First-principles data

Crystal; Functional; Hf-N distance (reacting bond in the first reactant) [Å]; Hf-N Mayer bond order (reacting bond in the first reactant); Hirshfeld charge on the Hf in the first reactant [e]; H-Si distance (reacting bond in the second reactant) [Å]; H-Si Mayer bond order (reacting bond in the second reactant)
formation of Hf(N(CH3)2)3(SiHCl2) and HN(CH3)2 from Hf(N(CH3)2)4 and SiH2Cl2 in the gas phase; ωB97X-D3(BJ); 2.05; 1.04; 0.70; 1.47; 0.94